Calculations on Bi_Si in beta-Si3N4 (net spin 1 μB at charge 0 and 0 μB at charge -1, in a metastable form at charge 0) with DD-r2SCAN (remark: it has rearranged away from the named sites; one charge is never the lowest (negative U)) yield a mass-weighted displacement ΔQ between the charge states (0/-1) of 1.14 amu^½ Å and a largest displacement of an atom between the charge states (0/-1) of 0.11 Å.

With DD-r2SCAN, we obtain for Au on Hf's site in monoclinic HfO2 (P21/c) (net spin 0 μB at charge -3 and 1 μB at charge -4) (remark: it has rearranged away from the named sites; one charge is never the lowest (negative U)) a mass-weighted displacement ΔQ between the charge states (-3/-4) of 6.99 amu^½ Å and a largest displacement of an atom between the charge states (-3/-4) of 0.55 Å.

With HISS, we obtain for Mg on Si's site next to interstitial H in α-quartz SiO2 (P3221) (net spin 0 μB at charge +1 and 1 μB at charge 0, in a metastable form at charge 0) (remark: it has rearranged away from the named sites) a mass-weighted displacement ΔQ between the charge states (+1/0) of 10.03 amu^½ Å and a largest displacement of an atom between the charge states (+1/0) of 1.09 Å.

Calculations on B_i in 4H-SiC (P63mc, #186) (net spin 1 μB at charge 0 and 0 μB at charge -1) with HISS (remark: one charge is never the lowest (negative U)) yield a mass-weighted displacement ΔQ between the charge states (0/-1) of 2.23 amu^½ Å and a largest displacement of an atom between the charge states (0/-1) of 0.37 Å.

Calculations on interstitial Ru in wurtzite GaN (P63mc) (net spin 1 μB at charge +1 and 0 μB at charge 0, in a metastable form at charge 0) with DD-r2SCAN (remark: one charge is never the lowest (negative U)) yield a mass-weighted displacement ΔQ between the charge states (+1/0) of 6.60 amu^½ Å and a largest displacement of an atom between the charge states (+1/0) of 0.46 Å.